{"compound": "the reaction CH3C* → CH3* + C* on Si-terminated TiSi(210) (axes b < c < a)", "method": "rev-vdW-DF2", "remark": "not checked against measurements; the surface itself rearranges", "reaction energy with each species adsorbed separately [eV]": 0.90}
{"compound": "wurtzite zinc monoxide", "space_group": "P63mc", "system": "potassium-for-zinc substitution, total magnetic moment 1 μB for q = 0 and 0 μB for q = -1", "method": "HSE06 + one-dimensional multiphonon theory", "remark": "from an extrapolated curve; near or past the s-wave limit, so it only shows fast capture; such values missed their lab check badly, and real capture can be far faster", "direct multiphonon hole capture cross-section at room temperature, charge state -1 [cm²]": 1.6e-13, "direct multiphonon hole capture cross-section at 150 K, charge state -1 [cm²]": 2.7e-13, "direct multiphonon hole capture cross-section at 450 K, charge state -1 [cm²]": 1.1e-13, "hole capture coefficient Cp at room temperature by direct multiphonon capture, initial charge state -1 [cm³/s]": 1.4e-06, "activation energy of the hole capture cross section near 300 K for charge state -1 [eV]": -0.02}